First-principles data

- α-cristobalite SiO2(101) with 4.9 single silanols per nm², band of the bend of OH bonded to Hf and Si (mixed with the Si-O stretch of OH bonded to Si; bend of OH bonded to Si; the higher in wavenumber of 2 such; 2 modes per cell) at the reacting site before the step Hf-O-H* + HfCl4 → Hf-O-HfCl3* + HCl (earlier: HfCl4 binds at O-H and loses Cl as HCl, then H2O replaces the grafted group's Cl with OH, releasing HCl (three times)), 1.6 nm² cell: DFT (PBEsol) (remark: not checked against measurements; rough, from few k-points) sum of the two in-plane components of the infrared intensity per cell 360 km/mol